Simulation summary

cubic Li<sub>3</sub>Zn (space group Fm-3m, No. 225), on the lattice of Li3Au | PBE+SOC | calculated band-gap energy 0.00 eV
trigonal N<sub>3</sub>NbTi<sub>2</sub> (space group P-3m1, No. 164) | PET-OMat-S (machine-learned potential) | Hill-averaged shear modulus G<sub>H</sub> 130.9 GPa | isotropic Young's modulus in the Voigt–Reuss–Hill (VRH) scheme 338.2 GPa | C11 433.3 GPa | C12 161.4 GPa | C13 211.4 GPa | C33 399.6 GPa